First-principles data

r2SCAN+rVV10 run on m-phase Hf0.75Zr0.25O2 (P21/c) with a germanium content of 6.25% of all cations, no applied stress, one SQS realization with cell contents Hf23Zr7Ge2O64 finished: CN_eff(Ge) = 5.6, mean bond distance of Ge to its bonded neighbours = 1.925 angstrom, CN_eff(Hf) = 6.5, mean bond distance of Hf to its bonded neighbours = 2.119 angstrom, CN_eff(Zr) = 6.6, mean bond distance of Zr to its bonded neighbours = 2.128 angstrom